Calculations on tungsten incorporated on the tin sublattice in kesterite-type CZTSe (1 in 5) with r2SCAN yield a lattice parameter a of 5.678 Å, a unit-cell parameter c of 11.35 Å, an avg. dopant–NN distance (4 neighbors) of 2.440 Å and a relative change in volume per atom of -0.976 %.

With HSE06, we obtain for BaCo2P2O8 (space group P-3) a calculated maximum gap around the Fermi energy of 4.797 eV, a calculated energy gap between occupied and unoccupied states of 4.797 eV and a largest local magnetic moment (spin contribution) of 2.609 μB.

Calculations on the (001) surface of RuNiAl (space group Cmcm) (5.7 Å film) with PBEsol yield a work function Φ of 4.66 eV.

With WC, we obtain for the (10-10) face of Ti3Co2Cu3 (space group P-62m) (5.6 Å film) a calculated E_gap of 0.00 eV.

Calculations on Nb2Ru2Au (space group P4/mbm) with HSE06 yield a density of electronic states g(E) within roughly 0.4 eV on either side of the Fermi level of 0.435 states/eV per atom.

Calculations on tin incorporated on the molybdenum sublattice in Zn2Mo3O8 (space group P63mc) (1 in 6) with HSEsol+SOC (remark: doubtful: this method may have relaxed the cell to another structure than the given one) yield a calculated maximum gap around the Fermi energy of 1.265 eV and a calculated energy gap between occupied and unoccupied states of 1.265 eV. Measurements on undoped Zn2Mo3O8 (P63mc) find a band gap of 1.9 eV.

Calculations on the (11-20) face of Ta2VO6 (space group P-31m) (5.2 Å film) with LDA+U yield a net spin moment of 0.33 Bohr magnetons per atom.

Calculations on indium monotelluride (space group R-3m) with r2SCAN+D4+SOC yield a hole effective mass mh* harmonically averaged over directions of 0.158 mₑ. As measured, InTe (tetragonal, I4/mcm) has a hole mass of 0.26 m_e.